Within PET-OMat-S (machine-learned potential), TaNb3Pt8 in Immm is found to have a formation energy of -0.68 eV per atom.
A (100)-oriented surface of Pb2SnS3 in Imm2, #44 (8.3 Å thick film) was studied in HSE06, where its calculated Eg (direct) equals 1.715 eV.